Simulation summary

According to DFT (r2SCAN), rhombohedral Hf11N12 (R-3m) (along: 0 0 1) has an ideal tensile strength along c of 61.7 GPa and a tensile strain at the peak stress of 20 %.
According to DFT (r2SCAN), hexagonal tantalum mononitride (P-6) (along: 0 0 1) has an ideal tensile strength along c of 101.3 GPa and a tensile strain at the peak stress of 32 %.
At the DFT (r2SCAN) level, trigonal Hf8N7 (P-3m1) (along: 0 0 1) shows an ideal tensile strength along c of 51.7 GPa and a tensile strain at the peak stress of 20 %.
At the DFT (r2SCAN) level, tetragonal Ir2Re (I41/amd) (along: 0 0 1) shows an ideal tensile strength along c of 35.6 GPa and a tensile strain at the peak stress of 32 %.